Task: estimate the DFT-PBEsol result for the (010) surface of HgGeSe (space group P21/m) (7.9 Å film).
Answer: electron affinity 4.1 eV

Task: estimate the PET-OMAD-S (machine-learned potential) result for monoclinic LaY5As6 (space group C2/m).
Answer: elastic Debye temperature 303.2 K